Ba2CaTi3O9 (P4/mmm) by vdW-DF-C09 → average electron effective mass 0.57 m₀
tin bismuth tantalum oxide (Sn2BiTaO6) (Pmm2) by rev-vdW-DF2 → average electron effective mass 0.60 m₀
B2NAs (P-6m2), lattice fixed to that of B2NP by r2SCAN+rVV10 → average electron effective mass 0.06 m₀
BaZnAsF (P4/nmm) by PBE+D3 (remark: doubtful: the gap is so narrow that the bands may be inverted) → average electron effective mass 0.21 m₀
SnSi3C4 (P-43m), biaxially strained by +0.5% in the (111) plane by GFN1-xTB (tight binding) → average electron effective mass 0.52 m₀
magnesium zinc oxide (MgZn4O5) (C2/m), biaxially strained by -1% in the (001) plane by r2SCAN+D4 → average electron effective mass 0.25 m₀
Mo4S3Se4Te (Cm) by GFN1-xTB (tight binding) → average electron effective mass 0.79 m₀
tungsten molybdenum oxide (WMoO6) (Amm2), under uniaxial strain of +3% in the [010] direction, other dimensions fixed by r²SCAN → average electron effective mass 0.53 m₀
SnTi3S8 (P-4) by GFN1-xTB (tight binding) (remark: doubtful: it relaxed to a cell whose proportions differ from the given one's by over 8%) → average electron effective mass 1.15 m₀
matlockite-type BiOBr by r2SCAN+D3(BJ) → average electron effective mass 0.37 m₀
magnesium mercury oxide (Mg3HgO4) (Cm) by GGA-PBEsol → average electron effective mass 0.27 m₀
BiSc3Se3Te3, ultrathin sheet by r²SCAN → average electron effective mass 0.86 m₀
barium aluminum tantalum oxide (Ba2AlTaO6) (P4/mmm), biaxially strained by -1% in the (001) plane by GGA-PBEsol (remark: doubtful) → average electron effective mass 0.40 m₀
CaSrTi2O6 (P4mm), +1.5% biaxial strain in the (001) plane by GGA-PBE (remark: doubtful) → average electron effective mass 0.65 m₀
indium gallium phosphide (In5GaP6) (P3m1), uniaxially strained by +1.5% along [0001] by SCAN → average electron effective mass 0.08 m₀
barium oxide (BaO2) (Pnma), P = 4.5 GPa by r²SCAN (remark: doubtful) → average electron effective mass 2.12 m₀
sodium silver chloride (Na4AgCl5) (Immm) by DFT-LDA → average electron effective mass 0.41 m₀
Mg2SnGeO6 (R3) by PBE+D3(BJ) → average electron effective mass 0.31 m₀
tungsten molybdenum sulfide (WMoS4) (Pm), (001)-plane biaxial strain: +1%, cell clamped out of plane by PBE+D3(BJ) (remark: doubtful) → average electron effective mass 0.62 m₀
rubidium zinc mercury chloride (Rb4ZnHgCl8) (Pm) by vdW-DF-cx → average electron effective mass 0.81 m₀
calcium bismuth vanadium oxide (Ca2BiVO6) (I4/m) by DFT-LDA (remark: doubtful) → average electron effective mass 2.16 m₀
GaAl4P4As (R3m), P = 6 GPa by DFT-LDA → average electron effective mass 0.31 m₀
GeSSe, ultrathin sheet, lattice fixed to that of SnSSe by DFT-LDA (remark: doubtful: the gap is so narrow that the bands may be inverted) → average electron effective mass 0.32 m₀
Na4ZrCO6 (C2), biaxially strained by +1.5% in the (010) plane by GGA-PBE → average electron effective mass 0.59 m₀
bismuth aluminum oxide (BiAlO3) (R32) by GGA-PBE → average electron effective mass 0.58 m₀
lead selenide (PbSe), ultrathin sheet, uniaxial strain of +1% in the sheet plane, transverse to the shortest primitive vector, no Poisson relaxation by revPBE → average electron effective mass 0.13 m₀
tin hafnium oxide (SnHf3O8) (P3m1) by GGA-PBEsol → average electron effective mass 1.20 m₀
barium titanium tin oxide (Ba3Ti2SnO9) (Cmmm), under +2.25% shear between [010] and [100] by PBE+U (remark: doubtful) → average electron effective mass 1.44 m₀
lithium zinc phosphide (LiZnP) (F-43m), biaxially strained by -2% in the (001) plane by GGA-PBEsol → average electron effective mass 0.31 m₀
BaSi6N8 (Imm2), biaxially strained by -0.5% in the (100) plane by GGA-PBE → average electron effective mass 1.09 m₀
lead hafnium tin oxide (Pb3HfSn2O9) (Cmmm) by LAK (remark: doubtful) → average electron effective mass 0.33 m₀
Mg2PBr (P-6m2) by GGA-PBE → average electron effective mass 0.31 m₀